DFT results

Hf2NbSb in P4/mmm, Ta substituting for Nb, 1 in 8 by AM05 (remark: doubtful: it includes the strain energy of another functional's geometry) -> substitution energy 0.19 eV
BiGaTeO6 in P312, Zn substituting for Ga, 1 in 6 by HSE (remark: doubtful: it includes the strain energy of another functional's geometry) -> substitution energy 3.29 eV
WNi2Cu in P4/mmm by LDA -> density of states within about 0.2 eV of the Fermi level 0.506 states/eV per atom, mean Fermi velocity 4.626 10⁵ m/s, shear modulus (Hill average) 105.0 GPa, Young's modulus (Hill average) 278.1 GPa, elastic constant C11 418.4 GPa, elastic constant C12 165.4 GPa
HfTi2TaN4 in P3m1, Zr substituting for Ta (site 1 of 2), 16.7% Zr by r²SCAN -> density of states within about 0.4 eV of the Fermi level 0.359 states/eV per atom
Ca2La2Ir in P2/m, Rh substituting for Ir, 1 in 6 by HSE -> density of states within about 0.4 eV of the Fermi level 0.729 states/eV per atom
(11-20) RhPtCu2 surface in R3m, 6.6 Å thick layer by SOGGA (remark: doubtful) -> density of states within about 0.2 eV of the Fermi level 1.321 states/eV per atom
(110) AgCuAu2Sn2 surface in Cmme, 8.0 Å thick layer by HISS (remark: doubtful: it includes the strain energy of another functional's geometry) -> surface energy 0.63 J/m²
Mg3Al2GeO8 in Cm by LDA -> calculated widest gap near the Fermi level 2.879 eV, calculated gap between filled and empty levels 2.879 eV